Computed values

At the RPBE-D3//r²SCAN+rVV10 level, atomic N adsorbed on graphite(0001) (coverage 0.77 per nm²) (remark: not checked against measurements) shows an adsorption energy, negative when adsorption is favourable of -0.55 eV and an E(adsorbate/surface) − E(surface) − ½E(N2) of 4.50 eV.
At the rev-vdW-DF2//r²SCAN+rVV10 level, CF4 adsorbed on hydroxylated rutile SnO2(110), with 4.7 terminal OH and 4.7 bridging OH per nm² (coverage 0.78 per nm², intact) (remark: not checked against measurements; depends on the slab's thickness) shows an adsorption energy, negative when adsorption is favourable of -0.18 eV.